Within ωB97M-V/SMD//B3LYP-D4 with no outer waters, [Ce(NH3)(H2O)8]⁴⁺ in aqueous solution (tricapped trigonal prismatic, singlet) is found to have a WBI(Ce–NH3) of 0.55, a minimum cerium–water Wiberg bond index of 0.43 and a max. WBI(Ce–OH2) of 0.46.